First-principles data

Formula; Space group; Case; Theory; Remark; Calculated band gap [eV]
(110)-oriented TiTaFeCo surface; F-43m, No. 216; 6.3 Å slab; r²SCAN+rVV10; doubtful; 0.00
Y5SnSe4; I4/m; (100) surface, 4.6 Å film; HISS; -; 0.00
ordered Cu2Si0.5Ge0.5Te3; Cm, No. 8; -; rSCAN; -; 0.00
(110)-oriented Fe2Ni5 surface; C2/c, No. 15; 8.0 Å slab; DFT-r2SCAN; -; 0.00